Computed values

Q: What does PET-OMat-S (machine-learned potential) give for Gd<sub>6</sub>MoO<sub>12</sub> (R-3)?
A: The G<sub>VRH</sub> is 61.92 GPa, the Young's modulus (Voigt–Reuss–Hill average) is 161.0 GPa, the C<sub>11</sub> is 213.6 GPa, the C<sub>12</sub> is 101.4 GPa, the C<sub>13</sub> is 86.87 GPa and the C<sub>33</sub> is 229.5 GPa.